Calculated properties

HSE06 with spin-orbit coupling where it matters, at 300 K run on trigonal Al2 Ga4 O9 (space group P-3c1, no. 165) finished: conduction-band DOS effective mass from HSE06 = 0.31 mₑ